First-principles data

With LDA, we obtain for IrPt2PdSi4 (Pm) (+2% biaxial strain in the (010) plane, other dimensions held) a density of states within about 0.2 eV of the Fermi level of 0.231 states/eV per atom, an energy relative to the unstrained cell of 15.58 meV/atom and a mean in-plane stress, positive in tension of 8.120 GPa.

With r²SCAN, we obtain for Co4Ni3Pt (P2/m) a density of states within about 0.2 eV of the Fermi level of 0.898 states/eV per atom, a spin polarisation near the Fermi level of -69.47 % and a largest spin moment on one atom of 2.078 μB.

Calculations on GaZr3 (Pm-3m, No. 221) with HSE06 yield a density of states within about 0.2 eV of the Fermi level of 0.579 states/eV per atom and a mean Fermi velocity of 4.540 10⁵ m/s.

Calculations on TiBi2AlO6 (R3) with rev-vdW-DF2+U (remark: doubtful: a missing or small moment may come from starting with too little spin, or none) yield a density of states within about 0.2 eV of the Fermi level of 0.271 states/eV per atom.

With OFR2, we obtain for Pd6NiBi (P4/mmm) a density of states within about 0.2 eV of the Fermi level of 1.260 states/eV per atom, a spin polarisation near the Fermi level of -44.41 % and a largest spin moment on one atom of 0.914 μB.

Calculations on Au6InAl (P4/mmm) (on the lattice of Pt6InAl) with HSE06 yield a density of states within about 0.2 eV of the Fermi level of 0.298 states/eV per atom.

Calculations on Sc4Po3Te (Pm-3m, No. 221) with optB88-vdW yield a density of states within about 0.2 eV of the Fermi level of 0.945 states/eV per atom, a shear modulus (Hill average) of 22.78 GPa, a Young's modulus (Hill average) of 60.37 GPa, an elastic constant C11 of 136.8 GPa, an elastic constant C12 of 17.75 GPa and an elastic constant C44 of 10.39 GPa.

With r²SCAN, we obtain for WNbTaHfC4 (Cm, No. 8) (-0.5% [001] uniaxial strain) a density of states within about 0.2 eV of the Fermi level of 0.296 states/eV per atom, an energy relative to the unstrained cell of 0.448 meV/atom and a uniaxial stress, positive in tension of -2.558 GPa.

With GGA-PBEsol, we obtain for rock-salt tantalum monocarbide (-1.2% isotropic strain within the (111) plane) a density of states within about 0.2 eV of the Fermi level of 0.299 states/eV per atom, a mean Fermi velocity of 9.863 10⁵ m/s, an energy relative to the unstrained cell of 6.671 meV/atom and a mean in-plane stress, positive in tension of -8.309 GPa.

Calculations on CuCo5 (P2/m, No. 10) (+1.5% isotropic strain within the (010) plane) with TPSS yield a density of states within about 0.2 eV of the Fermi level of 0.986 states/eV per atom, a spin polarisation near the Fermi level of -69.36 % and a largest spin moment on one atom of 1.676 μB.

With TM, we obtain for AlAg2Ti3 (P4/mmm, No. 123) a density of states within about 0.2 eV of the Fermi level of 1.147 states/eV per atom.

Calculations on MoReIrGe (F-43m) with LDA yield a density of states within about 0.2 eV of the Fermi level of 1.071 states/eV per atom, a mean Fermi velocity of 2.809 10⁵ m/s, a shear modulus (Hill average) of 11.61 GPa, a Young's modulus (Hill average) of 34.36 GPa, an elastic constant C11 of 295.8 GPa and an elastic constant C12 of 289.5 GPa.

Calculations on Hf3B2N (P-3m1, No. 164) (-2.4% [0001] uniaxial strain) with SCAN+rVV10 yield a density of states within about 0.2 eV of the Fermi level of 0.240 states/eV per atom.

Calculations on PtRh2Cd6 (P-3m1, No. 164) with LDA yield a density of states within about 0.2 eV of the Fermi level of 0.408 states/eV per atom.

Calculations on ZnHgPbTe3 (I4mm, No. 107) with GGA-PBEsol yield a density of states within about 0.2 eV of the Fermi level of 0.481 states/eV per atom.

Calculations on Al2NiIr2MnZr2 (P-4m2, No. 115) with BLYP yield a density of states within about 0.2 eV of the Fermi level of 0.513 states/eV per atom.